Q: What does PET-OMAD-S (machine-learned potential) give for Sn$_2$CdSe$_3$ (P$\bar{3}$m1)?
A: The bulk modulus is 56 GPa.

Task: estimate the PBEsol result for SrCaTi$_2$O$_6$ (I$\bar{4}$2m) (under 2 GPa).
Answer: calculated energy gap 2.30 eV

Task: estimate the MACE-MPA-0 (machine-learned potential) result for SnSiO4 (F222) (-1% biaxial strain in the (001) plane).
Answer: V/N 17.6 Å3/atom

Task: estimate the revPBE result for Mg2HgTe3 (I-4m2).
Answer: directional harmonic mean hole mass ⟨1/m$_h$*⟩⁻¹ 0.288 m₀

Task: estimate the r2SCAN result for YNbO$_4$ (P$\bar{4}$m2) (under 5 GPa).
Answer: a 3.547 angstrom, c 5.324 angstrom, ρ 6.093 g/cm3, mean distance to the closest neighbouring atom 2.090 angstrom and minimum pair distance r$_{min}$ around Nb sites 2.015 angstrom
In the lab, YNbO4 (β-fergusonite, C2/c) at ambient pressure shows a density of 5.57 g/cm³ (calculated from cell).

Q: What does PBE give for Ti$_5$MnSb$_2$ (I4/mcm)?
A: The net magnetic moment μ is 0.06 Bohr magnetons per atom.

Task: estimate the Stillinger-Weber (force field) result for Hg$_4$SeTe$_3$ (R3m).
Answer: V/N 32.2 Å3/atom

Task: estimate the r2SCAN result for MgZn2Te3 (Cm).
Answer: V/N 30.3 Å3/atom